Computed values

Formula & Space group & System & Functional & Result \\
\hline
Ni$_3$Cl$_5$Br & Cm, No. 8 & two-dimensional (2D) nanosheet, 2 layers & rev-vdW-DF2 & average nearest-neighbour interatomic distance 2.399 angstrom; distance between the outermost atomic planes 8.640 angstrom; mean interlayer d-spacing 5.817 angstrom \\
ordered In$_{0.5}$Ga$_{0.5}$Se & R3m, No. 160 & two-dimensional (2D) nanosheet, 2 layers & PBE+D3(BJ) & average nearest-neighbour interatomic distance 2.571 angstrom; distance between the outermost atomic planes 13.27 angstrom; mean interlayer d-spacing 8.147 angstrom \\
MoO$_3$-II & - & two-dimensional (2D) nanosheet, 3 layers & rev-vdW-DF2 & average nearest-neighbour interatomic distance 1.769 angstrom; distance between the outermost atomic planes 20.61 angstrom; mean interlayer d-spacing 7.155 angstrom \\
CuAl2-type Zr$_2$Fe(101) slab & - & 8.3 Å film & PBEsol & average nearest-neighbour interatomic distance 2.511 angstrom; film thickness measured between the outermost atomic centers 6.776 angstrom; separation of the closest pair of atoms 2.455 angstrom \\